* tetragonal AlMg<sub>2</sub>Ca<sub>3</sub>(110) [#123], 8.1 Å film: DFT-LDA density of states within about 0.2 eV of the Fermi energy 0.934 states/eV per atom
* tetragonal Co<sub>5</sub>Fe(110) [#123], 6.9 Å film: MEAM (force field) E<sub>surf</sub> 2.20 J/m²
* monoclinic Ti<sub>2</sub>V<sub>2</sub>O<sub>7</sub> [#12]: r2SCAN meta-GGA maximum spin magnetic moment on a single atom 1.628 μ_B
* monoclinic CuAsF<sub>5</sub> [#15]: PBEsol+D3(BJ) (remark: not the ground state; doubtful) maximum spin magnetic moment on a single atom 0.627 μ_B
* tetragonal CoCrV<sub>2</sub> [#123]: SCAN+rVV10 net magnetic moment μ 0.28 μB/atom
* Co3Si [Pmmn]: r2SCAN meta-GGA density of states within about 0.2 eV of the Fermi energy 0.986 states/eV per atom, spin polarisation in the vicinity of the Fermi level -62.98 %, maximum spin magnetic moment on a single atom 1.503 μ_B
* triclinic La<sub>6</sub>GeP<sub>2</sub>Te<sub>3</sub> [#2], neutral Ge<sub>P</sub> defect, 36-atom cell: DFT (PBEsol) density of states within about 0.4 eV of the Fermi energy 0.363 states/eV per atom
* 1T-tin(IV) selenide [#164], Cd<sub>Sn</sub> defect, 1 in 9: rVV10 (remark: doubtful: it relaxed to a cell whose proportions differ from the given one's by over 8%) computed E<sub>LUMO</sub> − E<sub>HOMO</sub> 0.000 eV